Calculated properties

Within r2SCAN, the (0001) surface plane of Zr3Ti2Ge3 [No. 193] is found to have a F adsorption energy (r2SCAN) of -3.223 eV.

Within r2SCAN, Zr3WN6 [Cmc21] is found to have an E_form of -1.42 eV atom⁻¹.

Within PBEsol, a neutral gallium-site vacancy in Cr4OsGaC2 [No. 187] (Ga-rich regime) is found to have a defect formation energy of 1.08 eV.

AlNbO4 [No. 109] was studied in HSE06, where its volume per atom equals 10.2 Å3/atom.

Mg16Hf7TcO32 [No. 12] was studied in HSEsol, where its density equals 5.36 g/cm³ and its energy relative to competing phases equals 99 meV atom⁻¹.

NaLaPb2 [No. 123] was studied in LDA, where its volume per atom equals 27.6 Å3/atom.

Sc6Rh2In [No. 71] was studied in r2SCAN, where its E_form equals -0.63 eV atom⁻¹.

RbCOF3 [P21/c] was studied in r²SCAN+rVV10, where its shear modulus μ equals 7 GPa and its Young modulus equals 18 GPa.

Pr2Ni3P4 [No. 115] was studied in r2SCAN, where its density equals 6.60 g/cm³, its energy relative to competing phases equals 5 meV atom⁻¹ and its DOS at E_F equals 0.35 per eV per atom.

Within r2SCAN, ThAlGe [No. 63] is found to have a shear modulus μ of 55 GPa and a Young modulus of 137 GPa.

The (010) surface plane of CdZn2O3 [No. 9] was studied in the study of adsorption in HSE06+D4 (starting from r²SCAN's structures), where its energy of adsorption of H2O from the D4-corrected HSE06 hybrid functional equals -1.35 eV, its energy of adsorption of NH3 from the D4-corrected HSE06 hybrid functional equals -1.37 eV and its adsorption energy of H2O relative to that of NH3 at the HSE06-D4 level equals 0.02 eV.

The (021) surface plane of HfGaGe [No. 63] was studied in r2SCAN, where its E_surf equals 1.39 J/m^2.